First-principles data

## TiVAl₂ intermetallic, (100) film, t_film ≈ 8 Å, surface ∥ parent {110}_tet, In replacing the outermost Al
r²SCAN results
remark: doubtful
E_vac − EF: 4.2 eV

## (112̄0) CoAs₂O₆ surface (P3̄1m), 7.2 Å thin film
GGA-PBEsol results
remark: not the ground state
conduction band minimum below the vacuum level: 5.9 eV

## cesium silver bromide CsAgBr₂ (P4/nmm), (100) surface, 10.4 Å thin film
GGA-PBEsol results
ionization energy: 5.4 eV

## CoSi (cobalt monosilicide) (P2₁/c), manganese substitutional on cobalt (Mn_Co), 1-in-16 replacement
PET-OMat-S (machine-learned potential) results
substitution energy: 0.4 eV

## strontium copper oxide Sr₅Cu₂O₈ (I4/mmm), neutral boron interstitial (Bᵢ), 45-atom simulation cell
optB86b-vdW results
remark: doubtful: the moment doesn't fit the electron count, so bands are partly filled on this k-mesh
total magnetic moment per cell: 0.556 μB
largest local magnetic moment (spin contribution): 0.133 μB

## In₂La₆NF (Fm3̄m), lead substitutional on indium (Pb_In), 1-in-8 replacement
HSE03 results
near-Fermi-level density of states (DOS, window half-width ≈ 0.4 eV): 0.607 states/eV per atom

## L12 Pt3Ag (Pm-3m), (311) surface, 4.8 Å film
r²SCAN results
theoretical band-gap energy: 0.0 eV

## (001) foordite tin niobate surface, 8.3 Å thin film
optPBE-vdW results
conduction band minimum below the vacuum level: 4.5 eV

## magnesium ruthenium cobalt antimonide Mg₂RuCoSb₂ (C2/c), iron substitutional on cobalt (Fe_Co), 1-in-4 replacement
GGA-PBEsol results
substitution energy: 0.3 eV

## SrHN (Cmcm), (110) surface, 12.0 Å film
SCAN results
ionization energy: 3.0 eV

## Ti4SiC2As (P-6m2)
GGA-PBEsol results
near-Fermi-level density of states (DOS, window half-width ≈ 0.2 eV): 0.455 states/eV per atom
G_VRH: 96.57 GPa
Hill-averaged Young's modulus: 245.2 GPa
C11: 258.1 GPa
C12: 122.6 GPa
C13: 135.2 GPa

## ordered MoSe₁.₅Te₀.₅ (C2/m)
PET-OMat-S+D3(BJ) (machine-learned potential) results
G_VRH: 32.09 GPa
Hill-averaged Young's modulus: 80.47 GPa
isotropic Poisson ratio (VRH): 0.254

## Ca3LaSn12 (P4/mmm), neutral Sn-on-Ca antisite (site 2 of 2), 32-atom cell
OFR2 results
near-Fermi-level density of states (DOS, window half-width ≈ 0.4 eV): 0.468 states/eV per atom

## TiVRhGa intermetallic (F4̄3m)
HSE06 results
theoretical band-gap energy: 0.8 eV

## AmI2 (P21/c), (001) surface, 15.2 Å film
GGA-PBEsol results
conduction band minimum below the vacuum level: 2.8 eV

## copper iron sulfide CuFe₂S₃ (Pnma), (010) surface, 9.6 Å thin film
HISS results
ionization energy: 6.8 eV

## Ag2GeS2Se (Cmc21), (110) surface, 12.0 Å film
r²SCAN results
specific surface energy: 0.3 J m-2

## calcium ruthenium oxide CaRuO₄ (I4₁), neutral copper interstitial (Cuᵢ), 24-atom simulation cell
PBEsol+DMFT results
remark: doubtful: the run may have ended in a false, metastable or unconverged electronic or spin state
maximum PM-phase persistent d-shell moment: 1.454 μB
maximum instantaneous local moment of a d shell: 2.070 μB

## In4GaP5 (I-4m2), (100) surface, 4.1 Å film
HSE06 results
ionization energy: 5.8 eV

## CdAs₂ (cadmium diarsenide) (P2₁/c), (100) surface, 9.6 Å thin film
HSE12s results
theoretical band-gap energy: 1.1 eV
experimental value: bulk CdAs2 (I4122): band gap 1.0 eV (298 K)

## Ga₃In₃S₂Te₄ (Cm), sheet, 2-layer stack
r2SCAN+D3(BJ) results
conduction band minimum below the vacuum level: 4.0 eV

## MnCu₂Ga intermetallic (P4/mmm), indium substitutional on gallium (In_Ga), 1-in-8 replacement
r²SCAN results
cell parameter a: 3.727 Å
lattice constant c: 3.763 Å
average distance from the dopant site to its 12 nearest neighbors: 2.703 Å
change in cell volume per atom: 1.927 %

## AlVO₄ (aluminum orthovanadate) (F4̄3m), sulfur substitutional on oxygen (S_O), 1-in-16 replacement
GGA-PBEsol results
cell parameter a: 7.822 Å
average distance from the dopant site to its 2 nearest neighbors: 2.212 Å
change in cell volume per atom: -5.279 %

## NbSe₂ (niobium(IV) selenide) (P6₃/mmc), tungsten substitutional on niobium (W_Nb) (site 1 of 2), 6.25% W-doped
r2SCAN+rVV10 results
cell parameter a: 3.470 Å
lattice constant c: 25.11 Å
average distance from the dopant site to its 6 nearest neighbors: 2.562 Å
change in cell volume per atom: -0.394 %

## lithium strontium ruthenium oxide LiSr₂RuO₆ (I4/m), (100) surface, 10.9 Å thin film
SevenNet-l3i5 (machine-learned potential) results
specific surface energy: 0.6 J m-2

## Ti2MoRh9 (P4/mmm), neutral Ti vacancy, 48-atom cell, from the pure elements
r2SCAN+SOC results
remark: doubtful: it includes the strain energy of another functional's geometry
formation enthalpy: 4.8 eV

## ordered Cd₀.₅Zn₀.₅Te (P3m1), neutral zinc on the cadmium site (Zn_Cd), 36-atom simulation cell, with respect to the elemental phases
LDA results
remark: doubtful: it includes the strain energy of another functional's geometry
formation enthalpy: 0.0 eV

## wurtzite gallium(III) arsenide, titanium substitutional on gallium (Ti_Ga), 1-in-24 replacement
r2SCAN+D3(BJ) results
total magnetic moment per cell: 1 μB
largest local magnetic moment (spin contribution): 0.809 μB

## cesium rubidium selenide CsRbSe (P4/nmm)
GGA-PBEsol results
compression modulus: 15 GPa

## barium tantalum arsenide Ba₂TaAs₃ (Cmcm)
r²SCAN results
formation energy from the elements: -1.1 eV atom⁻¹

## sodium mercury fluoride NaHgF₃ (R3c)
r²SCAN results
formation energy from the elements: -2.1 eV atom⁻¹

## Mg₈Pt₂Bi₃ intermetallic (Cmmm), (100) surface, 13.4 Å thin film
HSE06 results
theoretical band-gap energy: 0.0 eV